Computed values

[r2SCAN meta-GGA] tetragonal Ca2Ni4Ge3P (P4mm): shear modulus = 52 GPa, Young's modulus = 134 GPa
[r2SCAN meta-GGA] Ca2TiRuO6 (P21/c): shear modulus = 97 GPa, Young's modulus = 250 GPa
[r2SCAN+rVV10] Sc2Co (I4/mcm): shear modulus = 13 GPa, Young's modulus = 36 GPa
[r2SCAN+rVV10] Cs2Sn(NH2)6 (P-3): shear modulus = 10 GPa, Young's modulus = 26 GPa
[r2SCAN meta-GGA] cubic Cu63Sb (Fm-3m): shear modulus = 54 GPa, Young's modulus = 147 GPa
[r2SCAN meta-GGA] cubic W31Rh (Fm-3m): shear modulus = 153 GPa, Young's modulus = 396 GPa
[r2SCAN+rVV10] monoclinic SbAsTe3 (C2/m): shear modulus = 17 GPa, Young's modulus = 42 GPa
[r2SCAN meta-GGA] orthorhombic YFe5Al7 (Imm2): shear modulus = 86 GPa, Young's modulus = 208 GPa
[r2SCAN meta-GGA] hexagonal La3MgAlS7 (P6_3): shear modulus = 31 GPa, Young's modulus = 79 GPa
[r2SCAN+rVV10] monoclinic AgPS3 (C2/m): shear modulus = 11 GPa, Young's modulus = 28 GPa
[r2SCAN+rVV10] tetragonal LiCuIn2Se4 (I-4): shear modulus = 18 GPa, Young's modulus = 49 GPa
[r2SCAN meta-GGA] Heusler Ni2MnSn: shear modulus = 46 GPa, Young's modulus = 126 GPa
[r2SCAN+rVV10] Li2GeO3 (Cmc21): shear modulus = 45 GPa, Young's modulus = 113 GPa
[r2SCAN meta-GGA] tetragonal Mo2RuB2 (P4/mnc): shear modulus = 148 GPa, Young's modulus = 386 GPa
[r2SCAN meta-GGA] rhombohedral Bi2CdTiO6 (R3): shear modulus = 20 GPa, Young's modulus = 57 GPa
[r2SCAN+U+rVV10] rhombohedral MnTiO3 (R3c): shear modulus = 79 GPa, Young's modulus = 206 GPa
[r2SCAN+rVV10] orthorhombic CCl2F2 (Fdd2): shear modulus = 3 GPa, Young's modulus = 9 GPa
[r2SCAN meta-GGA] tetragonal Zr4CuP (P4/mcc): shear modulus = 50 GPa, Young's modulus = 133 GPa
[r2SCAN+rVV10] monoclinic Ag2HgSiSe2S2 (C2): shear modulus = 12 GPa, Young's modulus = 34 GPa
[r2SCAN meta-GGA] cubic Co2NbSn (Fm-3m): shear modulus = 85 GPa, Young's modulus = 222 GPa
[DFT-LDA] cubic TiPtZn2 (Fm-3m): shear modulus = 52 GPa, Young's modulus = 143 GPa
[r2SCAN+U+rVV10] tetragonal perovskite TiSnO3: shear modulus = 46 GPa, Young's modulus = 116 GPa
[r2SCAN meta-GGA] monoclinic Sc6Se2S (P2_1/c): shear modulus = 43 GPa, Young's modulus = 107 GPa
[r2SCAN meta-GGA] cubic NiCu3 (Pm-3m): shear modulus = 58 GPa, Young's modulus = 158 GPa